crystal	symmetry	system	theory	remark	substitutional energy [eV]
ordered Hf0.25Zr0.75O2	I-42m	Ta_Zr (site 1 of 2), 1 in every 12 substituted	RPBE	doubtful: it includes the strain energy of another functional's geometry	3.36